Calculated properties

We ran r²SCAN+rVV10 on the reaction O-H* + RuCpEt(CO)2 → O-Ru(C5H5)(CO)2* + C2H6 (RuCpEt(CO)2 = dicarbonyl(cyclopentadienyl)(ethyl)ruthenium) at a full inhibitor layer of bis(dimethylamino)dimethylsilane (bound by SiMe2(NMe2)2 + H* → SiC4H12N* + C2H7N; 0.7 per nm²) on methyl-functionalized amorphous SiO₂ (model of SiOCH) with 2.8 Si-CH₃/nm² and 1.4 OH/nm² (in-plane cell area 1.45 nm²) (remark: an unconfirmed saddle; one patch of a glass that a learned potential made; the slab may have a lower form) and found that its Bader partial charge on the reacting O atom in the transition-state structure is -1.57 e, its Bader partial charge on the reacting H atom in the transition-state structure is 0.23 e, its Bader partial charge on the reacting Ru atom in the transition-state structure is 0.92 e and its Bader partial charge on the reacting C atom in the transition-state structure is -0.19 e.